| crystal | symmetry | case | theory | remark | formation enthalpy [eV] |
|---|---|---|---|---|---|
| Ba3Si4 | P42/mnm, no. 136 | neutral native barium interstitial (Ba_i), 28-site supercell, μ_Ba at the Ba-rich limit | GGA-PBEsol | doubtful | 1.6 |
| HAlO2 | Cmc21 | neutral H vacancy, under +0.8% of biaxial strain in the (010) plane, 32-atom cell, from the pure elements | SevenNet-l3i5+D3(BJ) (machine-learned potential) | - | 2.7 |
| NbW2MoSe8 | Pmm2, no. 25 | neutral native niobium interstitial (Nb_i), 24-atom cell, μi = μi(pure element) | GGA-PBEsol | doubtful: it includes the strain energy of another functional's geometry | 3.2 |
| HfZrN2 | P4/mmm, no. 123 | neutral missing hafnium atom (VHf), 32-atom supercell at +1% equibiaxial strain parallel to (001), pure elements as reservoirs | r2SCAN+rVV10 | doubtful | 2.3 |
| LaYAl2O6 | R32, no. 155 | neutral yttrium-on-lanthanum antisite (YLa), 40-atom cell, μi = μi(pure element) | SevenNet-l3i5+D3(BJ) (machine-learned potential) | - | 0.2 |
| Be3ZnO4 | I-42m, no. 121 | neutral missing zinc atom (VZn), 32-atom supercell at +0.5% equibiaxial strain parallel to (001), pure elements as reservoirs | SCAN | doubtful: it includes the strain energy of another functional's geometry | 5.2 |
| AlB2-type HfB2 | - | neutral missing boron atom (VB), 24-site supercell, μ_B at the B-rich limit | GGA-PBE | - | 3.6 |
| InBPAs | P3m1 | neutral In vacancy, 36-atom cell, from the pure elements | revTPSS | doubtful: it includes the strain energy of another functional's geometry | 0.1 |
| 1T-NbS2 | - | neutral missing niobium atom (VNb), in-plane strain: +1% biaxial, plane: (0001), cell size: 27 atoms, μ_Nb at the Nb-rich limit | PET-OMAD-S (machine-learned potential) | doubtful: it includes the strain energy of another functional's geometry | 4.5 |
| Ta2V3Mn | R-3m, no. 166 | neutral missing tantalum atom (Va_Ta), 24-atom cell, μi = μi(pure element) | r2SCAN meta-GGA | doubtful: it includes the strain energy of another functional's geometry | 6.2 |
| In3Ga2P2As3 | R3m, no. 160 | neutral phosphorus-on-gallium antisite (PGa) (next to 4 As), 30-atom cell, μi = μi(pure element) | GGA-PBEsol | - | 2.2 |
| CdHgSSe | Pmm2, no. 25 | neutral selenium-on-mercury antisite (SeHg), 32-atom cell, μi = μi(pure element) | PET-MAD-S 1.6 (machine-learned potential) | - | 2.0 |
| ZrTaAlC | P-3m1 | neutral Zr vacancy, 32-atom cell, from the pure elements | GGA-PBEsol | doubtful: it includes the strain energy of another functional's geometry | 6.0 |
| Ga2AlAs2Sb | Imm2, no. 44 | neutral missing antimony atom (VSb), 30-atom cell, μi = μi(pure element) | PBE+rVV10L | doubtful: it includes the strain energy of another functional's geometry | 2.4 |
| W6Mo | C2/m, no. 12 | neutral missing tungsten atom (VW) (next to 1 Mo and 7 W), 28-site supercell, μ_W at the W-rich limit | PET-MAD-S 1.6 (machine-learned potential) | - | 3.3 |
| Pb5S2Se3 | C2/m | neutral Se vacancy (site 2 of 2), 30-atom cell, from the pure elements | rSCAN | doubtful: it includes the strain energy of another functional's geometry | 2.4 |
| BiInAsSb | R3m, no. 160 | neutral arsenic-on-bismuth antisite (AsBi), 28-atom cell, μi = μi(pure element) | GGA-PBE | doubtful: it includes the strain energy of another functional's geometry | -0.3 |
| Pt3S2Se4 | P3m1, no. 156 | neutral missing platinum atom (VPt) (site 3 of 3), 36-atom cell, μi = μi(pure element) | SCAN | doubtful: it includes the strain energy of another functional's geometry | 4.3 |
| Ge3Si | P-1 | neutral Ge vacancy (next to 3 Ge and 1 Si), 32-atom cell, Si-rich | r2SCAN meta-GGA | - | 3.3 |
| CsSi | Cmcm | neutral Cs vacancy, 36-atom cell, Cs-rich | PET-OMat-S (machine-learned potential) | - | 0.6 |
| W3MoSi8 | P2/m, no. 10 | neutral missing tungsten atom (VW) (site 2 of 2), 24-atom cell, μi = μi(pure element) | GGA-PBE | doubtful: it includes the strain energy of another functional's geometry | 3.0 |
| beta-GaSe | P63/mmc | neutral Ga vacancy, 32-atom cell, Se-rich | DFT-LDA | doubtful: it includes the strain energy of another functional's geometry | 1.4 |
| Zn2SSe | R3m | neutral S vacancy, 28-atom cell, from the pure elements | GGA-PBEsol | - | 3.7 |
| GaAlN2 | P3m1 | neutral Al vacancy, 36-atom cell, from the pure elements | GGA-PBEsol | doubtful: the run may have ended in a false, metastable or unconverged electronic or spin state | 9.7 |
| ZrO2 | P42/nmc | neutral Zr interstitial, 24-atom cell, O-rich | GGA-PBEsol | - | 13.2 |
| Hf3NbS8 | P2/m | neutral Nb-on-Hf antisite (site 1 of 3), 24-atom cell, from the pure elements | MACE-MPA-0 (machine-learned potential) | doubtful: it includes the strain energy of another functional's geometry | 1.8 |
| CaS | I4/mmm | neutral H interstitial, under -1.5% of biaxial strain in the (001) plane, 32-atom cell, Ca-rich | GGA-PBE | - | 2.1 |
| Ge3C | P3m1, no. 156 | neutral native germanium interstitial (Ge_i), 32-site supercell, μ_Ge at the Ge-rich limit | DFT-LDA | doubtful: it includes the strain energy of another functional's geometry | 2.5 |
| W3MoGeSi7 | Pmm2, no. 25 | neutral germanium-on-tungsten antisite (GeW) (next to 1 Ge and 9 Si), 24-atom cell, μi = μi(pure element) | r2SCAN meta-GGA | - | 5.8 |
| Hf2Ta3NbN6 | P-6m2, no. 187 | neutral niobium-on-hafnium antisite (NbHf), 48-atom cell, μi = μi(pure element) | r2SCAN meta-GGA | doubtful: it includes the strain energy of another functional's geometry | 0.8 |
| Na2SeO3 | P321, no. 150 | neutral missing selenium atom (VSe), 36-atom cell, μi = μi(pure element) | MACE-MPA-0 (machine-learned potential) | - | 7.2 |
| BiSb5S4Te5 | P1 | neutral Sb vacancy (site 3 of 5), 30-atom cell, from the pure elements | PET-OMat-S (machine-learned potential) | doubtful: it includes the strain energy of another functional's geometry | 1.6 |